ordered Cd0.8Hg0.2S [R3m]
functional: PET-OMat-S (machine-learned potential)
elastic modulus C44: 15.39 GPa
ν (Hill average): 0.347
polycrystalline longitudinal sound velocity: 3.865 km/s
isotropic aggregate VS: 1.869 km/s
Debye temperature ΘD from the average sound velocity: 210.2 K

Ba2CdSb2 [Cmc21]
functional: SevenNet-0 (machine-learned potential)
atomic volume: 39.7 Å³/atom

Ta2Nb2Pt [Cm], uniaxial [010] strain of +1.2%
functional: PBEsol
density of electronic states g(E) within roughly 0.2 eV on either side of the Fermi level: 0.788 states/eV per atom
strain energy per atom: 1.383 meV per atom
σ_uniaxial (tensile > 0): 2.050 GPa

MnNi2CuN [P4/mmm]
functional: MACE-MPA-0 (machine-learned potential)
remark: not the ground state
arithmetic mean of the Voigt and Reuss shear moduli: 82.34 GPa
VRH Young's modulus: 213.3 GPa
elastic modulus C11: 313.5 GPa
elastic modulus C12: 127.9 GPa
elastic modulus C13: 97.90 GPa
elastic modulus C33: 293.1 GPa